{"compound": "O in 2 µm thick Si doped to 1.2 × 10¹⁵ cm⁻³", "method": "VASP (PBE, full mesh)", "first level above the valence edge [eV]": 0.900, "last level's depth under the conduction edge [eV]": 0.254, "log10 of the dark current [A/cm²]": -19.7}